Compound	Symmetry	System	Method	Result	experiment
PbCu<sub>2</sub>SiTe<sub>4</sub>	I222	on the lattice of BaCu2SiTe4	hybrid DFT (HSE06)	theoretical minimum direct band gap 1.171 eV; median ħω of optical transitions 3.670 eV	-
C₁₂H₈AgN₅Se₃	C2, no. 5	-	r2SCAN+D3(BJ)	theoretical minimum direct band gap 0.731 eV	-
CsPbSiO<sub>3</sub>F	P-6m2	-	LAK	theoretical minimum direct band gap 4.155 eV	-
anatase TiO2	I41/amd	+3.38% shear strain between [001] and [100]	GLLB-SC	theoretical minimum direct band gap 4.620 eV	unstrained TiO2 (anatase, I41/amd): smallest direct gap 3.5 eV
C<sub>2</sub>Cl<sub>4</sub>N<sub>3</sub>P	Cmcm	at 1.5 GPa	evGW0@r2SCAN	theoretical minimum direct band gap 6.378 eV	-
ordered AgCl<sub>0.5</sub>I<sub>0.5</sub>	P3m1	+1.5% uniaxial strain along [11-20]	DFT (r2SCAN)	theoretical minimum direct band gap 1.356 eV	-
Hf<sub>2</sub>Sn<sub>3</sub>S<sub>10</sub>	P-3m1	-	MS-B86bl	theoretical minimum direct band gap 1.899 eV	-
Ba<sub>5</sub>SnS<sub>6</sub>	C2/m	-1.5% biaxial strain in the (100) plane	hybrid DFT (HSE06)	theoretical minimum direct band gap 2.772 eV; E<sub>strain</sub> 3.433 meV atom⁻¹; avg. in-plane stress (+ = tension) -1.123 GPa	-
Pb<sub>3</sub>CdTe<sub>4</sub>	R-3m	-	PBE0	theoretical minimum direct band gap 1.710 eV	-
NaLiGaSbS<sub>4</sub>	P2/m	-	revPBE0	theoretical minimum direct band gap 2.333 eV	-
PbCd<sub>4</sub>Te<sub>5</sub>	R3m	-	GW (G0W0 from PBEsol)	theoretical minimum direct band gap 1.414 eV	-
Sc<sub>6</sub>AsN<sub>5</sub>	P31m	-	PBEsol0	theoretical minimum direct band gap 3.422 eV	-
InB<sub>2</sub>N<sub>3</sub>	P6<sub>3</sub>/m	-	B1WC	theoretical minimum direct band gap 3.132 eV	-
MgSnO<sub>3</sub> (magnesium metastannate)	P4/mbm	-	hybrid DFT (HSE06)	theoretical minimum direct band gap 3.448 eV; median ħω of optical transitions 10.64 eV	-
C<sub>4</sub>MnNS<sub>5</sub>	C2/c	at 1 GPa	hybrid DFT (HSE06)	theoretical minimum direct band gap 1.891 eV; harmonic average of the effective mass of holes over crystal directions 1.350 m₀	-
AlSe (aluminum monoselenide)	-	freestanding sheet, +1% biaxial strain in its plane	HSE06@PBE	theoretical minimum direct band gap 3.370 eV	-
AlB<sub>4</sub>N<sub>5</sub>	I-4m2	-1.5% biaxial strain in the (100) plane, other dimensions held	TASK	theoretical minimum direct band gap 4.597 eV	-
SnIn<sub>4</sub>S<sub>7</sub>	P-3m1	-	hybrid DFT (HSE06)	theoretical minimum direct band gap 1.686 eV	-
Li2Al2SeTe3	C2	-	DFT (LDA)	theoretical minimum direct band gap 2.282 eV	-
ordered MoSSe<sub>0.5</sub>Te<sub>0.5</sub>	-	freestanding sheet	HSE12s	theoretical minimum direct band gap 1.772 eV; harmonic average of the effective mass of holes over crystal directions 0.554 m₀	-
Sr2TeSe2	I4/mmm	-	M08-HX	theoretical minimum direct band gap 4.494 eV	-
Y<sub>2</sub>ScAlO<sub>6</sub>	R-3	-1.6% uniaxial strain along [0001]	PBE0	theoretical minimum direct band gap 6.779 eV	-
C<sub>5</sub>H<sub>10</sub>N<sub>10</sub>O<sub>2</sub>	P-1	at 0.5 GPa	DD-RSH-CAM	theoretical minimum direct band gap 7.132 eV	-
KRb5Ag2Br4	C2/m	-1.5% uniaxial strain along [100]	hybrid DFT (HSE06)	theoretical minimum direct band gap 2.290 eV; E<sub>strain</sub> 0.335 meV atom⁻¹; uniaxial tensile stress (negative in compression) -0.162 GPa	-